First-principles data

According to r2SCAN+rVV10, rhombohedral Al2O3(0001) grown on hexagonal WN(0001) (remark: this method missed its lab check) has a static permittivity of the film's bulk crystal along the normal of 11.2 and an electronic permittivity of the film's bulk crystal along the normal of 3.08.
According to r2SCAN+rVV10, monoclinic Al2O3(100) grown on hexagonal Ru(10-10) (remark: this method missed its lab check) has a static permittivity of the film's bulk crystal along the normal of 8.03 and an electronic permittivity of the film's bulk crystal along the normal of 3.01.